First-principles data

When Cs$_2$OSeCl$_4$ (Cmcm, #63) is calculated with r2SCAN+rVV10, the number of 3p electrons per chlorine atom in filled states is 5.5 and the band center ε_3p − E$_{VBM}$ of occupied Cl states is -1.06 eV.